DFT results

According to r2SCAN+D3(BJ), CaLaAsS (R3m) has a ΔHf of -2.1 eV/atom.
At the BEEF-vdW level, rhombohedral Si3C (R-3m, no. 166) shows a ΔHf of 0.3 eV/atom.
According to rVV10, trigonal SnPtS2Se2 (P-3m1, no. 164) has a ΔHf of -0.4 eV/atom.
According to TM, ScAgZnAl (F-43m) has a ΔHf of -0.3 eV/atom.
According to HSE06, PbSnSSe (P2/m) has a ΔHf of -0.5 eV/atom.
At the WC level, tetragonal TaWGeSi3 (P4mm, no. 99) shows a ΔHf of -0.3 eV/atom.
At the PET-OMAD-S+D3(BJ) (machine-learned potential) level, orthorhombic BaSrCdAs2 (Cmc2_1, no. 36) shows a ΔHf of -1.0 eV/atom.
At the SevenNet-0 (machine-learned potential) level, orthorhombic Mg3Se2Te (Imm2, no. 44) shows a ΔHf of -1.1 eV/atom.
According to r²SCAN, Cs3Li3As2 (R-3m) has a ΔHf of -0.6 eV/atom.
According to r2SCAN+rVV10+SOC, monoclinic PbSnSTe (P2_1/m, no. 11) has a ΔHf of -0.4 eV/atom.
At the vdW-DF-cx level, tetragonal PtLi2Cu4 (I4/mmm, no. 139) shows a ΔHf of 0.0 eV/atom.
At the mBEEF level, tetragonal LaIrGa3 (I4mm, no. 107) shows a ΔHf of -0.8 eV/atom.
At the r²SCAN level, orthorhombic Ga2PSb (Pmn2_1, no. 31) shows a ΔHf of -0.3 eV/atom.
At the LDA level, cubic NiGe (P2_13, no. 198) shows a ΔHf of -0.2 eV/atom.
According to GAM, Ba2Ca2SiGeSe8 (Pm) has a ΔHf of -1.1 eV/atom.
According to optB86b-vdW, tetragonal Y2Zn (I4/mcm, no. 140) (remark: doubtful: it includes the strain energy of another functional's geometry) has a ΔHf of -0.2 eV/atom.